1. Ba2SrUO6 [P21/c]: DFT (r2SCAN) per-atom electron population of the occupied O(2p) states 4.9, DOS-weighted average of E − E_VBM over occupied O 2p states -1.51 eV
2. Pt4B [P4/nmm]: DFT (r2SCAN) B-site Vzz 0.13 ×10²¹ V/m², EFG asymmetry parameter η at the B site 0.00, B NQCC (absolute value) 0.130 MHz, highest pure quadrupole resonance frequency of boron 0.065 MHz
3. Ti6FeSn2 [P-62m]: DFT (r2SCAN) magnetisation μ0M 0.020 T, spin polarization at the Fermi level -2 %
4. La2AsS [R-3m]: r2SCAN+rVV10 product of resistivity and electron mean free path along the least favourable axis 22.8 ×10⁻¹⁶ Ω m²
5. Ba2PtGa [P21/m]: DFT (r2SCAN) optical absorption per unit volume of a small spherical particle in water between 400 and 700 nm 27 μm²/μm³, optical absorption per unit volume of a small spherical particle in water between 700 and 1350 nm 7.1 μm²/μm³
6. MgInVO4 [P41]: r2SCAN+U effective density of states at the valence band edge at 300 K 3.6e+20 per cm³, valence-band separation Ev1 − Ev2 within the VBM spin channel 0.00 eV, energy separation between the spin-up and spin-down valence-band maxima 1.98 eV
7. Mg7Pd2Zn [P3m1]: DFT (r2SCAN) avg. Bader charge (Mg) 1.42 e, avg. Bader charge (Pd) -3.49 e, avg. Bader charge (Zn) -2.97 e
8. C16H16Ag2F6N2O6S4 [P-1]: r2SCAN+rVV10 C24 1.1 GPa, C25 1.7 GPa, C26 -1.0 GPa, C34 1.1 GPa, C35 -8.6 GPa, C36 -0.4 GPa